Ba₆NaCd₂In₃ (space group Immm) by HISS -> density of states within about 0.4 eV of the Fermi energy 0.676 states/eV per atom